Simulation summary

wurtzite AlN (P6_3mc), carbon incorporated on the nitrogen sublattice, charge +1, spin 1, about C1 symmetry, nucleus: Al with 3 N at 1.86 to 1.89 Å and 1 C at 1.97 Å, 1.97 Å from the atom with the most spin / hybrid DFT (HSE06) (remark: the isotropic part lacks core polarization) / ²⁷Al isotropic hyperfine coupling constant -22.0 MHz / ²⁷Al anisotropic hyperfine constant b (A∥ = a + 2b) 1.13 MHz
diffusion of the Co self-interstitial along the coincidence interface of Si-terminated CoSi2(111) with Ru(0001), matched at 7:13 surface cells, rotated by 5.2°, Ru strained by 2% and 2% / DFT-PBEsol (remark: the same calculation in r2SCAN missed its lab check; an idealized interface) / energy barrier to migration along [-101] 2.71 eV / energy barrier to migration along [1-21] 2.71 eV / minimum migration barrier over directions, relative to the bulk value 0.13 eV / migration barrier in the easiest direction minus the bulk's, plus the segregation energy -0.27 eV
gas-phase reaction GeMe(OH)3 → Ge(OH)3 + Me / a collision-limit estimate on r2SCAN-D4//PBE0-D3(BJ) (remark: not checked against measurements) / log10 k∞ (s⁻¹), upper bound, 200 °C -15.7 / log10 k∞ (s⁻¹), upper bound, 300 °C -9.7 / log10 k∞ (s⁻¹), upper bound, 400 °C -5.5
W_Ga + H near the interface of amorphous Al2O3 on amorphous InGaZnO4, distance from interface 1 into the amorphous InGaZnO4: 2.4 Å / hybrid DFT (HSE06) (remark: one site in one model) / total spin magnetic moment (q = +4) 0.00 Bohr magnetons
rutile TiO2, aluminum incorporated on the titanium sublattice, q = 0, S = 1/2, approximately C1 symmetry / hybrid DFT (HSE06) / total aluminum spin population -0.01 electrons / total oxygen spin population 1.05 electrons / total titanium spin population -0.05 electrons
gaseous AlMe3(AsH3), name: (arsine)trimethylaluminium / ωB97M-V//ωB97X-D3(BJ) / carbon 2p content of the orbital vacated by vertical electron removal 77 % / aluminum 3p content of the orbital vacated by vertical electron removal 9 % / hydrogen 1s content of the orbital vacated by vertical electron removal 7 % / carbon 2s content of the orbital vacated by vertical electron removal 5 % / hole-orbital RMS radius (vertical ionisation) 1.9 Å
tetragonal WSi2 (I4/mmm), vacancy-assisted indium migration, Si-site substitutional–vacancy pair, vacancy also on the Si site / RPBE on r2SCAN geometries (remark: not checked against measurements; activation energies built on it missed their lab check) / migration barrier within the (001) plane 0.84 eV / upper bound on the 3D migration barrier 1.61 eV / peak energy of the highest impurity–vacancy exchange step, measured from the most strongly bound impurity–vacancy pair 0.45 eV
wurtzite GaN (P6_3mc), selenium incorporated on the nitrogen sublattice, charge +1, atom: N with 4 Ga at 1.91 to 1.96 Å, 3.3 Å from the defect / DFT (r2SCAN) / ground-state Bader charge of N -1.60 e / defect-induced change in the Bader charge on nitrogen 0.01 e
4H-SiC (P6_3mc), tungsten incorporated on the carbon sublattice, 4H, 1×10²⁰ cm⁻³ of neutral W_C(h), relaxed off-center, W_i–V_C-like / PBEsol (partly with r2SCAN force constants) + T-matrix and Boltzmann transport (remark: the same calculation in r2SCAN missed its lab check; from a small supercell, whose images affect the defect strongly) / mean defect-induced phonon scattering rate at 2 THz 6.1 ns⁻¹ / mean defect-induced phonon scattering rate at 3 THz 110 ns⁻¹ / mean defect-induced phonon scattering rate at 4 THz 700 ns⁻¹ / mean defect-induced phonon scattering rate at 6 THz 140 ns⁻¹ / mean defect-induced phonon scattering rate at 8 THz 200 ns⁻¹ / mean defect-induced phonon scattering rate at 12 THz 190 ns⁻¹
monoclinic ZnGaInO4 (P2/m), oxygen self-interstitial, Ga and Zn ordered in rows, charge +1, spin 1/2, about Cs symmetry, nucleus: In with 6 O at 2.12 to 2.31 Å, 2.31 Å from the atom with the most spin / DD-PBE0 on HSE06 geometries (remark: the state is in doubt; the isotropic part lacks core polarization) / isotropic hyperfine coupling constant a_iso for ¹¹⁵In -16.7 MHz / b(¹¹⁵In) (A∥ = a + 2b) -0.62 MHz
the reaction Al(dmap)I* → AlI* + dmap* on Al-terminated θ-CuAl2(001), dmap: 1-dimethylamino-2-propoxide / harmonic transition-state theory on rev-vdW-DF2 (remark: this method missed its lab check on barriers; DFT didn't follow the whole path) / log10(kf/s⁻¹) at 200 °C 0.4 / log10(kf/s⁻¹) at 300 °C 2.6 / log10(kf/s⁻¹) at 400 °C 4.1 / 300 °C reverse rate constant per site at unit coverages, log10(k/s⁻¹) 4.9
gas-phase ligand exchange between MoOCl4 and SiH3N(CH3)2 to form MoO(N(CH3)2)Cl3 and SiH3Cl / PW6B95-D3(BJ)//ωB97X-D3(BJ) (remark: not checked against measurements) / activation enthalpy at 298 K relative to the separated reactants on the singlet surface 7.0 kJ/mol
initially bare diamond(100), with symmetric dimers (2×1), after adsorbing 11.9 F per nm², removal of one surface atom as CF(g), 1.01 nm² cell / RPBE//r2SCAN+rVV10 (remark: not checked against measurements; an upper bound; r2SCAN+rVV10's magnetism here may be an artefact) / ΔE_rem (minimum over sites found, any ligands supplied by the surface) 7.57 eV
a shorted capacitor of wurtzite GaN (0001) between Cu(111) electrodes, 8 cation planes thick, fcc Cu strained to fit the film, abrupt single-domain model / PBEsol with a finer k-mesh on r2SCAN+rVV10 geometries (remark: the same calculation in HSE06 missed its lab check; in GaN, electron barriers came out too high and hole barriers too low) / n-type Schottky barrier with polarisation pointing away from the interface 0.85 eV / EC − EF at the interface that the polarisation points towards 0.93 eV / hole barrier height for polarization directed away from the interface 1.06 eV / hole barrier height for polarization directed toward the interface 0.99 eV
unpassivated Mo(110) surface, reaction MoF6 → MoF5* + F* (dissociative adsorption), 1.12 nm² supercell / r2SCAN+rVV10 (remark: a structure isn't fully relaxed; other bonds change too; the saddle covers only a later part of the step) / transition-state interatomic distance of the Mo–F bond broken in the reaction 2.35 Å / lower bound on ν_imag at the transition state 30 cm^-1
monoclinic WAs2 (C2/m), crystal structure from r²SCAN, cell edges b, c, a in order of increasing length / r2SCAN+SOC + Boltzmann transport with a constant relaxation time (remark: the same calculation in r2SCAN missed its lab check on Hall coefficients for a constant mean free path; a component's sign depends on the scattering that is assumed; so anisotropic that a polycrystal's value can lie far from the mean) / ordinary Hall coefficient R0 in the weak-field limit at 295 K, averaged over directions (negative for electron-like carriers) -0.542 ×10⁻¹⁰ m³/C